Computed values

bare non-crystalline HfO2, C atom (in C5H7O2; bonded to O and 2 C; one of 2 alike) of reacted acetylacetone (enol) (split into C5H7O2 (on Hf) and H (on O)), coverage 0.84 per nm² / HSE06 ΔSCF on r²SCAN+rVV10 geometries (remark: not checked against measurements; one small patch, and a learned potential made the glass; other products may be lower; less sure, as electrons probably drifted into a level that the hole pulls down) / C 1s XPS binding-energy shift w.r.t. C bonded to O and 2 C in gas-phase 2,4-pentanedione (Hacac), bond lengths C-O 1.25 Å and C-C 1.43 to 1.50 Å 0.22 eV
low-cristobalite SiO2 (101) facet terminated by single silanols at 4.9/nm², C atom (bonded to 3 H and C; one of 4 alike) of intact adsorbed Ti(OEt)4, coverage 0.61 per nm² / PBEsol ΔSCF on r²SCAN+rVV10 geometries (remark: not checked against measurements) / core-level C 1s binding-energy shift (relative to C bonded to 3 H and C in gaseous Ti(OEt)4) -0.40 eV
α-Al2O3 (0001) (hydroxylated, bridging OH: 15.3 nm⁻²), C atom (in C12H29N3Ta; bonded to 2 H, N and C; one of 4 alike) of the adsorbed product of the step O-H* + Ta(NtBu)(NEt2)3 → O-Ta(NtBu)(NEt2)2* + HNEt2, coverage 0.73 per nm² / r²SCAN ΔSCF on r²SCAN+rVV10 geometries (remark: not checked against measurements; the product may have lower forms) / core-level C 1s binding-energy shift (relative to C bonded to 2 H, N and C in gaseous Ta(NtBu)(NEt2)3, a mean over 6 such atoms) -1.57 eV / initial-state part of the C 1s shift (relative to C bonded to 2 H, N and C in gaseous Ta(NtBu)(NEt2)3, a mean over 6 such atoms) -0.82 eV / final-state (screening) part of the C 1s shift (relative to C bonded to 2 H, N and C in gaseous Ta(NtBu)(NEt2)3, a mean over 6 such atoms) -0.75 eV